Simulation summary

## ZnTa2N4 (P-3m1)
r²SCAN results
calculated Eg (direct): 2.42 eV

## Tl2SiF6 (Fm-3m)
HSE results
calculated Eg (direct): 6.05 eV

## YVI5 (C2/m)
r²SCAN+U+rVV10 results
calculated Eg (direct): 2.41 eV

## triclinic N2 O6 Ti1 (P-1)
r²SCAN+U+rVV10 results
calculated Eg (direct): 1.99 eV

## monoclinic O6 Si1 Sn1 Zr1 (P21/c)
r²SCAN+rVV10 results
calculated Eg (direct): 3.95 eV

## tetragonal As5 Ir5 Ta4 (I-4)
GGA-PBEsol results
calculated Eg (direct): 0.69 eV

## tetragonal Cr1 I2 O1 V1 (P42/mmc)
HSE results
calculated Eg (direct): 2.12 eV

## orthorhombic Ag1 Ca1 F5 Sr1 (Cmcm)
r²SCAN results
calculated Eg (direct): 2.14 eV

## MgCo2MnO4 (Pm)
r²SCAN+U results
calculated Eg (direct): 1.24 eV

## rhombohedral Cu1 N3 Zr2 (R-3m)
HSE results
calculated Eg (direct): 2.55 eV

## MnO (C2/c)
HSE results
calculated Eg (direct): 1.77 eV

## triclinic Li2C2O4·10H2O (P-1)
HSE results
calculated Eg (direct): 5.54 eV

## monoclinic C1 Mg2 N4 Ti1 (C2/c)
r²SCAN+rVV10 results
calculated Eg (direct): 1.79 eV

## triclinic Bi1 O7 Ru1 Ta1 (P-1)
r²SCAN+rVV10 results
calculated Eg (direct): 0.37 eV

## monoclinic Hf1 Mn2 Se4 (P2/c)
r²SCAN+rVV10 results
calculated Eg (direct): 0.94 eV

## tetragonal Ag1 F6 Mg2 (P42/mnm)
HSE results
calculated Eg (direct): 2.59 eV

## trigonal N3 Sc2 Y1 (P-3m1)
HSE results
calculated Eg (direct): 1.76 eV
density: 4.94 g/cm3
signed distance to the hull of all other phases (positive above): 54 meV/atom

## orthorhombic Cr3 F2 O6 Os1 (P21212)
HSE results
calculated Eg (direct): 2.10 eV

## tetragonal Cu2 O4 Zr1 (I41/a)
r²SCAN results
calculated Eg (direct): 1.17 eV

## monoclinic As2 O3 (Cc)
HSE06+D3 results
calculated Eg (direct): 5.32 eV
density: 4.10 g/cm3
signed distance to the hull of all other phases (positive above): 13 meV/atom
experimental value: As2 O3 (monoclinic, P21/c): band gap = 4.0 eV; As2 O3 (phase not stated): density = 3.865 g/cm³ (289 K, specific gravity 60/60 F)

## HgAs2S4 (C2)
HSE results
calculated Eg (direct): 2.68 eV
bandgap calculated with spin–orbit coupling (SOC): 2.58 eV

## triclinic Fe3 Mn1 O10 P2 (P-1)
r²SCAN+U results
calculated Eg (direct): 0.56 eV

## trigonal Ba2 Ge1 O3 (P-3)
r²SCAN results
calculated Eg (direct): 2.89 eV

## double perovskite La2MgGeO6
HSE results
calculated Eg (direct): 6.12 eV